Simulation summary

added fluorine atom in amorphous Ti$_{35}$Al$_{15}$N$_{50}$, in one cell, at the most stable site, with nearby atoms Al 1.81, Ti 2.05, N 2.52 Å away; r2SCAN (remark: a most stable site has a host atom moved to another place, and a lower one may have been missed; a learned potential made the glass); wavenumber of the lowest of three localised fluorine modes in a rigid host 231 cm^-1; intermediate of the three vibrational eigenfrequencies of the F atom in a static host 390 cm^-1; ω$_{max}$ of the three F vibrational modes in the frozen-host approximation 425 cm^-1